| crystal | space group | functional | average volume per atom [A^3/atom] |
|---|---|---|---|
| Ni3RuSi8 | Pm-3m | r²SCAN | 13.4 |